{"formula": "(101) face of alpha-cristobalite SiO₂ carrying 4.9 hydroxyls per square nanometre as single silanols", "case": "C atom (in a molecule with no bond to the surface; bonded to 2 O and C) of intact adsorbed CF3COOH, areal coverage of 0.61 per square nanometer", "xc": "HSE06 ΔSCF on r²SCAN+rVV10 geometries", "remark": "not checked against measurements; less sure, as electrons probably drifted into a level that the hole pulls down", "C 1s BE shift (reference: C attached to C and 2 O in CF₃COOH vapor) [eV]": -0.50}